Computed values

N on C's site next to a vacancy of C in 4H-SiC (P63mc) (on the hexagonal site of C and the quasi-cubic site of C, net spin 0 μB at charge +3 and 1 μB at charge +2, in a metastable form at charge +2) was studied in r2SCAN meta-GGA (remark: the pair isn't bound at some charges; such energies were too low in their lab check), where its vertical emission energy for radiative electron capture at charge state +3 equals 1.37 eV, its vertical electron photoionization energy of the defect in charge state +2 equals 2.46 eV, its vertical transition energy for radiative hole capture, initial charge state +2 equals 0.14 eV and its E_opt (vertical), hole photoionization to the valence band from charge +3 equals 1.24 eV.

Within RPBE//rev-vdW-DF2, the surface reaction Ru(CH2CHCHCH2)(CO)3_ads → Ru(CH2CHCHCH2)(CO)2_ads + CO_ads over Ru(0001) (remark: a ligand is bound by another atom than usual) is found to have an E_a from the adsorbed reactant of 0.67 eV.

B/Y co-substituted AlN in the layered hexagonal phase, kept flat, with cation-site fractions of 8.33% and 8.33%, respectively (no applied stress, one SQS realization with cell contents Al40B4Y4N48) was studied in r2SCAN meta-GGA (remark: not checked against measurements), where its lattice parameter a equals 3.309 Å and its lattice constant c equals 4.310 Å.

A substitutional Ir impurity at the Ti site in rutile (titanium dioxide) (charge +2, spin 3/2, about D2h symmetry, nucleus: Ir with 6 O at 1.89 to 1.94 Å, part of the defect and with the most spin) was studied in r²SCAN on HSE06 geometries, where its local spin population from Voronoi analysis equals 1.470 electrons.

The complex formed by a K interstitial defect and a substitutional Ga impurity at the Si site in α-quartz silica (No. 154) (charge +1, spin 1/2, about C1 symmetry, nucleus: O with 1 Si at 1.62 Å, 1 Ga at 1.81 Å and 1 K at 2.77 Å, 2.47 Å from the atom with the most spin) was studied in DD-PBE0 on HSE06 geometries (remark: HSE06, which gave the structure, may spread the hole too far), where its isotropic ¹⁷O HFCC equals -27.6 MHz, its anisotropic part b of the ¹⁷O hyperfine interaction (A∥ = a_iso + 2b) equals -24.4 MHz and its local spin population from Voronoi analysis equals 0.134 electrons.

A freestanding 1.91-nm-thick (001)-oriented thin film of rhodium silicide (No. 62) (24 atomic planes, Si termination top and bottom, bulk-truncated d_12(Si–Rh) = 0.93 Å, 300 K, I ∥ [100]) was studied in RPBE on rescaled r²SCAN geometries (remark: not checked against measurements), where its ballistic conductance divided by width (G_b/W) equals 3.03 G₀/nm, its Sharvin conductance per unit area equals 0.121 ×10¹⁵ S/m², its ballistic conductance per unit area relative to bulk equals 1.05 and its ratio of electrical conductivity to that of the bulk for a common constant relaxation time equals 1.03.

Within LAK on r²SCAN geometries, an H atom (of a hydroxyl; nearest O at 0.978 and 1.86 Å; its O has Ga at 1.92 Å (which has 3 O), Ga at 1.96 Å (5 O)) at interstitial H (charge -1; as a hydroxyl; nearest metals Ga at 2.5 Å, Ga at 2.5 Å, Ga at 2.8 Å, Ga at 2.9 Å and Ga at 3.1 Å) in amorphous Ga2O3 (remark: such values missed their lab check, which had only other elements; a learned potential made the glass; metals trap two of the electrons) is found to have an electric quadrupole coupling constant C_Q of the ²H nucleus of 0.250 MHz and an EFG tensor asymmetry of 0.05.

Within DD-PBE0 on HSE06 geometries, the complex formed by a Li interstitial defect and a substitutional Cu impurity at the Zn site in zincite (zinc oxide) (charge +1, spin 1/2, about C1 symmetry, nucleus: O with 1 Cu at 1.96 Å and 3 Zn at 2.00 to 2.02 Å, 1.96 Å from the atom with the most spin) is found to have an isotropic ¹⁷O HFCC of -34.4 MHz, an anisotropic part b of the ¹⁷O hyperfine interaction (A∥ = a_iso + 2b) of -14.4 MHz, a ¹⁷O NQCC of -2.04 MHz and a local spin population from Voronoi analysis of 0.080 electrons.